ordered Sr0.5Ca0.5AlSiO4F (C2) / DFT-LDA / directionally averaged hole effective mass (harmonic mean) 3.047 m₀
Ba3Sr3Te2Se4 (C2) / LAK / directionally averaged hole effective mass (harmonic mean) 0.503 m₀
Ba3Ga2O6 (I4/mmm) / DFT (r2SCAN) / directionally averaged hole effective mass (harmonic mean) 1.204 m₀
ScIn3BN5 (R3m) / DFT (r2SCAN) / directionally averaged hole effective mass (harmonic mean) 0.501 m₀
In4Al4P3As5 (Cm) / DFT (PBEsol) / directionally averaged hole effective mass (harmonic mean) 0.172 m₀ / Hill shear modulus 34.18 GPa / Hill Young's modulus EH 87.87 GPa / ν_VRH 0.285 / calculated Vickers hardness (empirical relation) 5.161 GPa
Mg3GeTe4 (I-42m) / WC / directionally averaged hole effective mass (harmonic mean) 0.622 m₀
Al3Ga2NPAs3 (Cm) / hybrid DFT (HSE06) / directionally averaged hole effective mass (harmonic mean) 0.394 m₀ / energy of mixing ΔE_mix (reference states: Ga5NPAs3 and Al5NPAs3, both in space group Cm) 41.85 meV per atom
Rb2SnHg2Te4 (C2/m) / MS0 (remark: doubtful: the gap is so narrow that the bands may be inverted) / directionally averaged hole effective mass (harmonic mean) 0.756 m₀
SrMg2P2O8 (P-3) / DFT (r2SCAN) (remark: doubtful) / directionally averaged hole effective mass (harmonic mean) 4.843 m₀
Cd2Mg4S5Se (R3m) / r²SCAN+D3(BJ) / directionally averaged hole effective mass (harmonic mean) 0.670 m₀
LiZn2InO4 (I-42m) / rMS-RPBEl / directionally averaged hole effective mass (harmonic mean) 0.716 m₀
ordered Cs0.5K0.5CaP (P4mm) / DFT (PBEsol) / directionally averaged hole effective mass (harmonic mean) 0.696 m₀ / Hill shear modulus 9.20 GPa / Hill Young's modulus EH 24.59 GPa / single-crystal elastic constant C11 51.23 GPa / single-crystal elastic constant C12 6.69 GPa
ZnTlAlSeTe3 (P1) / r²SCAN+SOC / directionally averaged hole effective mass (harmonic mean) 0.192 m₀
YAlV2O8 (I-4) / r²SCAN+D3(BJ)-ATM / directionally averaged hole effective mass (harmonic mean) 1.719 m₀
AgInCl3Br (P1) / mTASK (remark: doubtful) / directionally averaged hole effective mass (harmonic mean) 2.875 m₀
KVBr4Cl2 (I-4m2) / DFT (PBEsol) / directionally averaged hole effective mass (harmonic mean) 1.704 m₀ / max. Γ phonon freq. (computed cell) 366.2 cm⁻¹